First-principles data

Within r2SCAN meta-GGA, the (110) surface of MgNiCuSn in F-43m (remark: on (110), next to Ni) is found to have a r2SCAN activation energy for dissociation of adsorbed H2 of 0.00 eV.
The (010) surface plane of CrB-type YGe in Cmcm was studied in r2SCAN meta-GGA (remark: on (010), next to Y), where its r2SCAN activation energy for dissociation of adsorbed H2 equals 0.46 eV, its kinetic barrier to dissociative adsorption of H2 gas with the r2SCAN meta-GGA equals 0.3 eV, its r2SCAN dissociative adsorption energy of H2 (adjacent fragments) equals -0.73 eV and its E_TS for H2 dissociation in r2SCAN equals 0.30 eV.